Calculated properties

| Crystal | Space group | Functional | Theoretical largest E_g near the Fermi energy [eV] | Theoretical highest occupied to lowest unoccupied eigenvalue gap [eV] |
|---|---|---|---|---|
| ScGe₂TaO₈ | I4̄m2, no. 119 | HSE | 5.562 | 5.562 |